Calculated properties

zircon-type ZrSiO4, complex formed by substitutional N on the O site and substitutional N on the O site (N_O–N_O), charge +1, spin 1/2, about C1 symmetry, nucleus: Zr with 6 O at 2.06 to 2.42 Å and 2 N at 2.16 to 2.25 Å, 2.16 Å from the atom with the most spin by DD-PBE0 on HSE06 geometries (remark: a lower, rearranged state exists; the isotropic part is numerically unsure by about 3 MHz; the isotropic part lacks core polarization) => isotropic ⁹¹Zr hyperfine coupling a 8.68 MHz
HCO* on Ir(111) at an EtCp precoverage of 1.2 nm⁻², 1.61 nm² cell by r²SCAN+rVV10//rev-vdW-DF2 (remark: the same calculation in rev-vdW-DF2 missed its lab check on clean surfaces; the clean surface's cell may differ in width) => change in adsorption energy from the clean surface (positive if weaker) 0.08 eV
wurtzite-structure ZnO with 4.17% of its cation sites occupied by Co, stress-free, one quasi-random Zn46Co2O48 cell by r²SCAN+rVV10 => volume per cation site 23.41 Å³, c/a ratio 1.611, mean internal parameter u 0.3795, net spin moment of the cell (from a start with parallel spins) 6 μB
V_O+S near the interface of the HfO2/SiO2/Si(001) stack, 0.1 Å into the amorphous SiO2 from interface 1, the upper (001) face of Si against SiO2 by HSE06 (remark: one site in one model) => net spin moment (charge state 0) 0.00 μB, length of the S atom's shortest bond, to Si (charge state 0) 2.104 Å, intrinsic atomic orbital (IAO) charge of the S atom (charge state 0) -0.37 e
(101)-oriented alpha-cristobalite SiO2 with 4.9 surface NH2 sites per nm², those unreacted N-H bonds that were held in place (2 per cell) around the step N-H* + HfCl4 → N-HfCl3* + HCl, 1.6 nm² cell by finite-field PBEsol (remark: not checked against measurements; one of several forms of this termination; each bond is taken as a local mode) => summed infrared intensity of their stretches (before the step, field normal to the surface) 9 km/mol
cassiterite (tin(IV) oxide), substitutional Ca on the Sn site (Ca_Sn), charge +1, spin 3/2, about Cs symmetry, nucleus: Sn with 6 O at 1.97 to 2.14 Å, 2.14 Å from the atom with the most spin by DD-PBE0 on HSE06 geometries (remark: the ground state is unsure; the isotropic part lacks core polarization) => isotropic ¹¹⁹Sn hyperfine coupling a 37.2 MHz, axial ¹¹⁹Sn hyperfine coupling b (A∥ = a + 2b) 1.83 MHz
amorphous InGaZnO4 with 6.9 OH per nm², band of the Ga-O stretch of O bonded to Ga and Si (mixed with the Si-O stretch of O bonded to Ga and Si; 2 modes per cell) at the reacting site after the step O-H* + O-SiH3* → (O)2SiH2* + H2 (earlier: SiH3(NiPr2) binds at O-H and loses NiPr2 as HNiPr2), 1.2 nm² cell by rev-vdW-DF2 (remark: not checked against measurements; one small patch, and a learned potential made the glass; the product may have lower forms) => infrared intensity (per cell, field normal to the surface) 16 km/mol
a perfect crystal of fcc Cu, pulled normal to (335) at 0 K with the lateral lattice held and no shear, in its smallest cell, which allows no slip, tension positive by PBEsol => normal stress (at 30% strain) 23.8 GPa, normal stress (at 33% strain) 23.2 GPa
the aqueous oxidation of the Ge-Si bond of Ge(SiH3)3-SiH3 (a cluster model of SiGe) by H2O2 with HF, 3 further explicit waters, etchant at 1 mol/L, its parts already together, an alternative to the lowest path found, one-step oxidation by PBE0-D3(BJ)/SMD//B3LYP-D4 (remark: this method missed its lab check; ωB97M-V's barriers for Ge and SiGe are far above those from measured etch rates) => Gibbs energy barrier at 25 °C (largest rise from the reactants or any minimum reached first) 110.2 kJ/mol
Mn-doped 3C-SiC (F-43m) with 3.12% of the C sites substituted (1.5×10²¹ cm⁻³), periodic array of neutral dopants, at the undoped r2SCAN lattice, site symmetry m, no spin-orbit coupling by TASK on r²SCAN geometries (remark: not checked against measurements; another form is close in energy, and other methods may prefer it) => computed mean energy of the second-lowest majority-spin impurity band in the gap (above the valence band edge) 1.03 eV, computed bottom of the second-lowest majority-spin impurity band in the gap (above the valence band edge) 0.97 eV, computed top of the second-lowest majority-spin impurity band in the gap (above the valence band edge) 1.12 eV, filling of the second-lowest majority-spin impurity band in the gap 100 %, share on Mn of the second-lowest majority-spin impurity band in the gap 73 %, share on Mn's neighbors of the second-lowest majority-spin impurity band in the gap 4 %
polar Pca2₁ Hf0.5Zr0.5O2 containing Cr on 12.5% of cation sites together with compensating O-site vacancies on 3.12% of O sites, stress-free, one quasi-random Hf14Zr14Cr4O62 cell, uniform polarization reversal with oxygen crossing the cation planes, through Pbcm by LDA (remark: the same calculation in r2SCAN+rVV10 missed its lab check; real films switch at far lower fields) => intrinsic coercive field from the path's steepest slope (forward) 18.4 MV/cm, intrinsic coercive field from the path's steepest slope (backward) 22.7 MV/cm
(110) face of bare tantalum, ordered monolayer of the amine C18H39N (R-NH2 → RNH2*, R = octadecyl) by optB88-vdW on rev-vdW-DF2 geometries (remark: this kind of calculation missed its lab check) => packing density with the lowest energy per molecule (out of 3.72, 4.35 and 5.21) 3.72 molecules/nm²
c-diindium trioxide, interstitial F atom (F_i), charge 0, C1 symmetry, local vibrational mode: the 2nd highest of 2, in a phonon gap by RPBE at r²SCAN's lattice (remark: its lab check passed, but had no case like this) => harmonic wavenumber 273 cm-1
hydroxylated α-Al2O3(0001), with 15.3 bridging OH per nm², band of the bend of OH bonded to two Al (mixed with the bend of OH bonded to two Al and Zn; the 4th highest in wavenumber of 4 such; one mode per cell) at the reacting site after the step O-SiMe3* + ZnEt2 → O-ZnEt* + SiMe3Et (earlier: SiMe3(NMe2) binds at O-H and loses NMe2 as HNMe2), 1.4 nm² cell by PBEsol (remark: not checked against measurements; another conformer than in r2SCAN+rVV10; the product may have lower forms; less sure, as it couples to atoms that were held) => infrared intensity (per cell, field normal to the surface) 1.3 km/mol
SiH3CH3* → CH3* + SiH3* over NiSi(111) terminated by Ni and Si, acac precoverage 1.9 nm⁻², 1.54 nm² cell, acac: acetylacetonate by r²SCAN+rVV10//rev-vdW-DF2 (remark: the same calculation in rev-vdW-DF2 missed its lab check on clean surfaces' barriers; only an estimate, as no saddle converged) => activation barrier from the adsorbed reactant 1.48 eV, reverse activation barrier from the separately adsorbed products 2.58 eV, energy of the transition state relative to the gas-phase reactant 1.05 eV
SiMeCl3 adsorbed on bare monoclinic ZrO2(-111), coverage 0.75 per nm², intact by HSE06-D3//r²SCAN+rVV10 (remark: not checked against measurements; at best metastable, as a reacted form is lower in r2SCAN+rVV10) => adsorption energy (negative if bound) -1.75 eV
amorphous InZnO_x (In/Zn = 1/2), O atom (neighbours Zn at 2.00 Å (which has 3 O), In at 2.14 Å (5 O), In at 2.22 Å (5 O), Zn at 2.23 Å (5 O), Zn at 2.24 Å (5 O); 2.85 Å from the defect) at an O vacancy with one H 2.7 Å away (charge 0; as H on metal; the missing O was bonded to 1 In and 3 Zn; the metals nearest to the vacant site are Zn at 1.8 Å, Zn at 1.9 Å, Zn at 1.9 Å, In at 2.6 Å and In at 2.9 Å) by r2SCAN (remark: not checked against measurements; a learned potential made the glass; it may ionize in a larger cell; this form is never the stable one in HSE06) => isotropic ¹⁷O hyperfine coupling -37.0 MHz, principal ¹⁷O hyperfine value (smallest in size) -28.9 MHz, principal ¹⁷O hyperfine value (middle in size) -29.0 MHz, principal ¹⁷O hyperfine value (largest in size) -53.0 MHz
amorphous InGaO_x (In/Ga = 1/2), Ga atom (neighbours O at 1.84, 1.88 and 1.90 Å; H at 1.51 Å; nearest metal In at 2.85 Å; 1.51 Å from the defect) at an O vacancy holding one H (charge -1; as H on metal; the missing O was bonded to 1 In and 2 Ga; nearest metals Ga at 1.7 Å, Ga at 1.9 Å, In at 2.2 Å, In at 3.2 Å and Ga at 3.5 Å) by r2SCAN (remark: such values missed their lab check; a learned potential made the glass; the structure isn't a minimum in HSE06; metals trap two of the electrons, and in HSE06 such forms are almost never as stable as charge +1) => quadrupole coupling C_Q of ⁷¹Ga -34.2 MHz, field-gradient asymmetry η 0.24
hexagonal gallium mononitride, substitutional Pd on the Ga site (Pd_Ga), neutral, 3 unpaired electrons by HSE06 => distance from Pd to N (the 4 nearest N) 2.08 Å, stretching force constant between Pd and N (the 4 nearest N) 6.7 eV/Å²
Sc at the Σ13(510)[001] symmetric tilt GB in bcc Mo, 1.32 solute atoms per nm² by PBEsol (remark: the same calculation in r2SCAN missed its lab check) => segregation energy from its most stable site in bulk Mo (negative if bound) (most stable site) -0.97 eV
cubic iron monoaluminide (100) surface in Pm-3m, cubic, 17.0 Å slab, cut between atomic planes 1.42 Å apart, with Fe outermost on one side and Al on the other, reconstructed in a cell of 5.68 × 5.68 Å, on the side cut with Fe outermost, for the Al atom 1.10 Å below the outermost atom by r2SCAN (remark: a lower, probably false magnetic state was set aside) => Bader charge 1.30 e, shortest Al-Fe distance 2.573 Å
cubic gold dialuminide in Fm-3m, cubic, substitutional Co on the Au site (Co_Au), rich limits set by the pure elements or spontaneous vacancies, ignoring other compounds by r2SCAN (remark: not checked against measurements) => solution energy (Au-rich, Co from bulk Co) 0.64 eV, solution energy (Al-rich, Co from bulk Co) -0.81 eV
atomic nitrogen on Co(0001) precovered with a monolayer of H at fcc hollow sites, coverage 1.19 per nm² by r²SCAN+rVV10 (remark: at best metastable, as a reacted form is lower in r2SCAN+rVV10) => deformation energy of the surface 0.99 eV, interaction energy of the deformed adsorbate and surface -4.42 eV, nonlocal dispersion term of the adsorption energy -0.13 eV, zero-point energy change on adsorption 0.10 eV, highest harmonic wavenumber of the adsorbate 661 cm-1
AlAs:Cd (F-43m, N_Cd = 6.8×10²⁰ cm⁻³, 3.12% of Al sites), periodic array of neutral dopants, at the undoped r2SCAN lattice, no spin-orbit coupling by LAK on r²SCAN geometries (remark: the same calculation in HSE06 missed its lab check; the mass is rough, as the band is strongly mixed) => optical effective mass of the holes 0.595 m_e, unscreened plasma energy 1.26 eV
hexagonal elemental ruthenium in P63/mmc, hexagonal, cobalt impurity atom on the (0001) facet, unreconstructed, with the B step (close-packed, with a triangular microfacet), on the vicinal (01-19) surface with terraces 10.5 Å wide on average, between A and B steps in turn, one Co per 8.1 Å of step, with Co attached to the step as an adatom by PBEsol => magnetic moment of Co 1.6 μB
Cl_O defect in a-In-Ga-Zn-O with a cation ratio of In:Ga:Zn = 1:4:1 by r2SCAN (remark: a learned potential made the glass; not checked against measurements; the sites that gave a value needn't be typical) => standard deviation over sites of the reaction energy of filling the O vacancy (from ½Cl2, charge 0 when empty and +1 when filled, Fermi level at the conduction band minimum) 0.54 eV, standard deviation over sites of the reaction energy of filling the O vacancy (from ½Cl2, charge +2 when empty and +1 when filled, Fermi level at the conduction band minimum) 0.68 eV
ZB ZnS(110) at a coverage of 1 H2S per top-layer Zn (2/3 as H2S*, 1/3 as SH* + H*), gain peak (mostly the S-H stretch of hydrogen-bonded SH2 bonded to Zn) in the infrared difference spectrum (after less before, reacting groups only, field normal to the surface, 20 cm-1 line width) of the step S-H* + HfCl4 → S-HfCl3* + HCl, 1.2 nm² cell by r²SCAN+rVV10 (remark: the product may have lower forms) => harmonic wavenumber 2205 cm-1
extra Co atom in amorphous SiOₓ with x = 1.5, Fermi level at mid-gap by DD-PBE0 on r²SCAN geometries (remark: not checked against measurements; the glass is a bond-switching model; no lower charge was tried) => most stable charge state 0.00 e
bond scission in a free Cr(OAc)3 molecule to form Cr(OAc)2 and OAc by B2GP-PLYP-D3(BJ)//ωB97X-D3(BJ) (remark: not checked against measurements) => bond dissociation energy at 0 K 3.45 eV
a-SiC:H (42 at.% H, Si40C44H60), reaction Si-C + H2S → Si-SH + H-C of one molecule with one Si-C bond, at one 1.9 Å bond picked as typical, with the attacked Si bonded to 4 C, and the leaving C to 2 H and 2 Si at angles of 106°, 108° and 109° to the bond by PBE0-D3(BJ) on r²SCAN+rVV10 geometries (remark: the glass is a bond-switching model; the highest of 2 saddles) => computed gap of the cell at Γ (at the transition state) 3.12 eV
sinoite (disilicon dinitride oxide), substitutional Sc on the Si site (Sc_Si), charge +1, spin 1, about C1 symmetry, nucleus: Si with 1 O at 1.61 Å and 3 N at 1.70 to 1.73 Å, 3.36 Å from the atom with the most spin by HSE06 => net spin on the atom (in its Voronoi cell) -0.003 electrons, net s spin on the atom (in its PAW sphere) -0.003 electrons, net p spin on the atom (in its PAW sphere) -0.009 electrons, net d spin on the atom (in its PAW sphere) 0.003 electrons
H-terminated Ge(001)-(2×1), reaction SiH3(g) + H* → SiH4(g) (abstraction by a radical) at a surface Ge atom, 2.56 nm² cell by r²SCAN+rVV10 => zero-point correction to the reaction energy (from the separated reactants to the separated products) 0.07 eV